First-principles data

crystal & symmetry & functional & result \\
\hline
orthorhombic Hg$_{2}$Li$_{10}$S$_{7}$ & No. 42 & DFT-r2SCAN & computed minimum direct band gap 3.02 eV \\
trigonal CaSrBaP$_{2}$ & No. 156 & DD-r2SCANH with spin-orbit coupling & computed band gap 2.55 eV \\
tetragonal TaPO$_{2}$N$_{2}$ & No. 109 & a learned potential, at 300 K with vibrations, on a structure that the potential relaxed and DFT didn't & volume at room temperature from a machine-learned potential including vibrational effects 10.18 A^3/atom \\
KBi2Te3 & P-3m1 & DFT-r2SCAN & volume 36.6 A^3/atom \\
TiFe2P2 & P-3m1 & DFT-r2SCAN & magnetic moment 0.00 μ_B/atom \\
orthorhombic Cs$_{2}$As$_{3}$ & No. 69 & r2SCAN+rVV10 & incompressibility 15 GPa \\
orthorhombic V$_{2}$CaO$_{5}$ & No. 59 & r2SCAN+U & ρ$_{calc}$ 3.69 g/cm³; energy relative to competing phases -19 meV atom⁻¹ \\
tetragonal Cd$_{4}$OF$_{6}$ & No. 137 & DD-r2SCANH with spin-orbit coupling & computed band gap 5.63 eV \\
monoclinic TiCoLa$_{2}$O$_{6}$ & No. 14 & r2SCAN+U & computed minimum direct band gap 2.96 eV \\
tetragonal GaCuKF$_{6}$ & No. 129 & DFT-r2SCAN & computed band gap 1.24 eV \\
tetragonal IrCoMnSi & No. 119 & DFT-r2SCAN & magnetic moment 0.00 μ_B/atom \\
Sr2NiCoN2 & P42/mnm & DFT-r2SCAN & magnetic moment 0.16 μ_B/atom \\